Sn2SSe3 [Pm], sheet, 3 layers by rev-vdW-DF2 (remark: doubtful) => electron affinity χ 5.6 eV
CdI2-type NiO2, isolated sheet, 4 monolayers by DFT-LDA => electron affinity χ 7.6 eV
(110) chalcopyrite GaAgS2 surface, slab thickness = 10.0 Å by DFT-LDA => electron affinity χ 4.6 eV
Ga2Al2Te2SeS, isolated sheet by PBEsol+D3 (remark: doubtful) => electron affinity χ 4.1 eV
(11-20) ilmenite-type ZnGeO3 surface, slab thickness = 5.0 Å by DFT (r2SCAN) => electron affinity χ 4.8 eV
(11-20) Al2PSb surface [R3m], slab thickness = 12.4 Å by PBE0@PBE => electron affinity χ 3.7 eV
(11-20) wurtzite GaP surface, slab thickness = 7.6 Å by DFT (PBEsol) => electron affinity χ 3.8 eV; vs experiment: GaP (cubic, F-43m): electron affinity = 4 eV
(11-20) BiNi2Y2Sb surface [R3m], slab thickness = 9.1 Å by BLYP => electron affinity χ 2.8 eV
zinc-blende ScN [F-43m], (110) surface, 5.1 Å film by DFT (PBE) => electron affinity χ 2.3 eV
(100) Ga3PAs2 surface [Imm2], slab thickness = 4.0 Å by DFT (PBE) => electron affinity χ 3.7 eV
W2S3Se [Pm], isolated sheet, 2 monolayers by vdW-DF (remark: doubtful) => electron affinity χ 4.8 eV
(11-20) HfSiC2 surface [P3m1], slab thickness = 8.4 Å by DFT (r2SCAN) => electron affinity χ 2.4 eV
Zn2SeTe [Pmn21], (100) surface, 6.2 Å film by HSE06@PBE => electron affinity χ 3.2 eV
(100) V2CuO6 surface [P-1], slab thickness = 10.4 Å by DFT (PBEsol) => electron affinity χ 6.3 eV
(001) scheelite-type WPbO4 surface [I41/a], slab thickness = 6.0 Å by DFT (r2SCAN) => electron affinity χ 3.5 eV
R-Nb2O5 [C2/m], (110) surface, 7.3 Å film by DFT (PBEsol) => electron affinity χ 4.1 eV; vs experiment: Nb2O5 (phase not stated): electron affinity = 4.25 eV